Simulation summary

* Co<sub>10</sub>Pd<sub>5</sub>Ni in No. 6: DFT-PBEsol density of states within about 0.4 eV of the Fermi energy 0.951 states/eV per atom, spin polarization near the Fermi level -66.70 %, largest atomic spin magnetic moment 1.865 μB